{"formula": "tetragonal Ag1 Ga1 In2 Sn1", "sg": "P4/nmm, No. 129", "xc": "r²SCAN", "NN Ga–Ga separation [Å]": 2.78, "first-neighbor distance r(Ag–In) [Å]": 2.79, "first-neighbor distance r(Ga–Sn) [Å]": 3.03}
{"formula": "rhombohedral Ca1 Ra4 Se5", "sg": "R3̄m, No. 166", "xc": "r2SCAN+rVV10", "first-neighbor distance r(Ca–Se) [Å]": 3.11, "first-neighbor distance r(Ra–Se) [Å]": 3.37}
{"formula": "trigonal Cd1 Cl6 Ir1 Rb1", "sg": "P312, No. 149", "xc": "r2SCAN+rVV10", "first-neighbor distance r(Ir–Cl) [Å]": 2.35, "first-neighbor distance r(Cd–Cl) [Å]": 2.63, "first-neighbor distance r(Rb–Cl) [Å]": 3.23}
{"formula": "trigonal Co1 Mg1 O6 Ru1", "sg": "P3̄1c, No. 163", "xc": "r2SCAN+U", "first-neighbor distance r(Co–O) [Å]": 1.87, "first-neighbor distance r(Ru–O) [Å]": 1.89, "first-neighbor distance r(Mg–O) [Å]": 2.10}
{"formula": "rhombohedral Ca1 Mn1 Se2", "sg": "R3̄m, No. 166", "xc": "r²SCAN", "first-neighbor distance r(Mn–Se) [Å]": 2.76, "first-neighbor distance r(Ca–Se) [Å]": 2.93}
{"formula": "monoclinic La1 Np2 Rb3 Te6", "sg": "C2/m, No. 12", "xc": "r2SCAN+rVV10", "first-neighbor distance r(Np–Te) [Å]": 3.18, "first-neighbor distance r(La–Te) [Å]": 3.23, "first-neighbor distance r(Rb–Te) [Å]": 3.61}
{"formula": "tetragonal Mg1 Ni1 O2", "sg": "P4/mmm, No. 123", "xc": "r2SCAN+U", "first-neighbor distance r(Mg–O) [Å]": 2.09, "first-neighbor distance r(Ni–O) [Å]": 2.09}
{"formula": "tetragonal Cu2 S4 Sb1 Zn1", "sg": "I4̄2m, No. 121", "xc": "r²SCAN", "first-neighbor distance r(Cu–S) [Å]": 2.30, "first-neighbor distance r(Zn–S) [Å]": 2.34, "first-neighbor distance r(Sb–S) [Å]": 2.56}
{"formula": "K2EuIO6", "sg": "Fm-3m", "xc": "r²SCAN", "first-neighbor distance r(I–O) [Å]": 1.88, "first-neighbor distance r(Eu–O) [Å]": 2.28, "first-neighbor distance r(K–O) [Å]": 2.95}
{"formula": "orthorhombic Pd5 Si3 Sr1", "sg": "Cmcm, No. 63", "xc": "r²SCAN", "first-neighbor distance r(Pd–Si) [Å]": 2.31, "first-neighbor distance r(Sr–Si) [Å]": 3.37}
{"formula": "tetragonal In1 Ta1 Zr2", "sg": "P4/mmm, No. 123", "xc": "r²SCAN", "first-neighbor distance r(Zr–Ta) [Å]": 2.97, "first-neighbor distance r(Zr–In) [Å]": 3.09}
{"formula": "Cs3LaBr6", "sg": "C2/c", "xc": "r2SCAN+rVV10", "first-neighbor distance r(La–Br) [Å]": 2.90, "first-neighbor distance r(Cs–Br) [Å]": 3.51}